First-principles data

| Formula | Symmetry | Functional | p-type Fermi surface complexity factor calculated with the HSE06 hybrid functional | Minimum effective mass of holes over all directions at the HSE06 level [m_e] | Largest principal hole effective mass (HSE06) [m_e] | Minimum vertical separation between the two highest valence bands near the VBM (HSE06) [eV] | Assured hole Fermi surface complexity factor (HSE06) | Assured hole density-of-states effective mass (HSE06) [m_e] |
|---|---|---|---|---|---|---|---|---|
| beryllium phosphide Be3P2 | I-42d, no. 122 | HSE | 1.4 | 0.35 | 0.37 | 0.04 | 1.4 | 0.46 |
| cadmium technetium oxide CdTc2O8 | P-3m1, no. 164 | HSE | 6.1 | 3.06 | 5.71 | 0.00 | 3.7 | 7.17 |
| ZrNb2WO4(AsO4)4 | I4, no. 79 | HSE | 3.3 | 2.96 | 6.23 | 0.01 | 2.3 | 6.16 |
| CaSn2(OH)6 | R-3, no. 148 | HSE | 1.8 | 0.87 | 1.56 | 0.02 | 1.8 | 1.84 |